Calculated properties

Ni₆Zn₂C in Fm-3m, #225 by DFT-HSE06 → cell volume per atom 10.5 Å³ per atom